Simulation summary

Q: What does HSE give for Hf_Mo in V-Mo-Cr compound V₂MoCr [Fm3̄m, #225] (1 in 8)?
A: The ΔE_sub is 1.6 eV.